Simulation summary

an O vacancy near the interface of Al2O3 on GaN(0001), 1.1 Å into the amorphous Al2O3 from interface 2, the N face, (000-1), of GaN against Al2O3 by HSE06 (remark: one site in one model; shallow levels aren't counted; a nearby site is lower; a lower state of another sort isn't counted; the defect moves or rebonds away from this site; a lower structure may be missing) → stable charge with the Fermi level at the VBM of GaN 2 e, stable charge with the Fermi level at the CBM of GaN 0.00 e
gas-phase reaction MoH2Cp2 + Si(NH2)(OSiH3)3 → MoH(NH2)Cp2 + SiH(OSiH3)3, second reactant: a molecular model of an amino group on oxide; surface modeled: silicon oxynitride by r2SCAN-D4//ωB97X-D3(BJ) (remark: not checked against measurements; part of the path wasn't followed, so the barrier may be higher) → activation enthalpy at 298 K (from separated reactants, singlet path) 169.9 kJ/mol
corundum (Al2O3), pair made of a carbon atom occupying an aluminum lattice site and a carbon atom occupying an aluminum lattice site (CAl–CAl), charge +3, spin 1/2, about C1 symmetry, nucleus: C with 3 O at 1.26 to 1.31 Å, part of the defect, 2.83 Å from the atom with the most spin by DD-PBE0 on HSE06 geometries → isotropic ¹³C hyperfine coupling a -0.18 MHz, axial ¹³C hyperfine coupling b (A∥ = a + 2b) 0.85 MHz, net spin on the atom (in its Voronoi cell) 0.000 electrons
an O vacancy near the interface of orthorhombic Hf0.5Zr0.5O2(100) on amorphous Al2O3, 2.1 Å into the orthorhombic Hf0.5Zr0.5O2 from interface 2, at a site bonded to 1 Hf + 2 Zr, Fermi level at the VBM of orthorhombic Hf0.5Zr0.5O2, against O2 molecules by HISS (remark: one site in one model; not checked against measurements) → formation energy (charge +2) -2.23 eV, formation energy (charge +1) 1.98 eV, formation energy (charge 0) 6.56 eV, formation energy (charge -1) 12.48 eV, formation energy (charge -2) 18.28 eV